First-principles data

adatom of H on free-standing puckered monolayer SnS by r2SCAN+rVV10 (remark: not checked against measurements) → formation energy when neutral (from H2 gas) 1.29 eV